Simulation summary

Within r2SCAN, Pr4O4(PO4)Cl [Pmn21] is found to have a distance to the next valence band of 0.00 eV.
Within r2SCAN, Ag5(AsO4)Se [P4/nmm] is found to have a distance to the next valence band of 0.00 eV.
Within r2SCAN+rVV10, C10H11N3O3 [P-1] is found to have a distance to the next valence band of 0.01 eV.
Within r2SCAN, BiMgTaO5 [Pbca] is found to have a distance to the next valence band of 0.00 eV.
Within r2SCAN+rVV10, Rb6BiSb [P-6m2] is found to have a distance to the next valence band of 0.01 eV.
Within r2SCAN+rVV10, RbNiPS4 [I4/mcm] is found to have a distance to the next valence band of 0.11 eV.
Within r2SCAN+rVV10, Rb2HgSnBr6 [R-3] is found to have a distance to the next valence band of 1.48 eV.
Within r2SCAN, chalcopyrite copper aluminum diselenide is found to have a distance to the next valence band of 0.09 eV.
Within r2SCAN+rVV10, potassium hexachloroplatinate [I4/m] is found to have a distance to the next valence band of 0.00 eV.
C4H4O5N [P-1] was studied in r2SCAN+rVV10, where its distance to the next valence band equals 0.25 eV.
Rb2KGaCl6 [P-3m1] was studied in r2SCAN+rVV10, where its distance to the next valence band equals 0.03 eV.
Within r2SCAN, HfTi2Pd4Sb4 [I-42m] is found to have a distance to the next valence band of 0.00 eV.
Within r2SCAN+rVV10, C13H19NO2 [Cc] is found to have a distance to the next valence band of 0.00 eV.
Within r2SCAN+rVV10, Rb2NaInP2 [Ibam] is found to have a distance to the next valence band of 0.08 eV.
Within r2SCAN+rVV10, Hg(NO3)(OH) [P21/c] is found to have a distance to the next valence band of 0.00 eV.
potassium tetraiodopalladate [I4/mmm] was studied in r2SCAN+rVV10, where its distance to the next valence band equals 0.38 eV.